When gaseous W(vinyl)F5 (name: pentafluoro(vinyl)tungsten) is calculated with binary-encounter-Bethe (BEB) theory on Hartree-Fock orbitals with an ωB97M-V threshold (remark: not checked against measurements; Hartree-Fock's electronic state may differ from DFT's), the total electron-impact ionization cross section at 100 eV is 11.9 Å², the total electron-impact ionization cross section at 200 eV is 10.8 Å², the total electron-impact ionization cross section at 500 eV is 7.04 Å² and the total electron-impact ionization cross section at 1000 eV is 4.47 Å².
We ran binary-encounter-Bethe (BEB) theory on Hartree-Fock orbitals with an ωB97M-V threshold on gaseous GaF3(thf) (name: trifluoro(tetrahydrofuran)gallium) (remark: not checked against measurements) and found that its total electron-impact ionization cross section at 100 eV is 15.2 Å², its total electron-impact ionization cross section at 200 eV is 13.4 Å², its total electron-impact ionization cross section at 500 eV is 8.63 Å² and its total electron-impact ionization cross section at 1000 eV is 5.48 Å².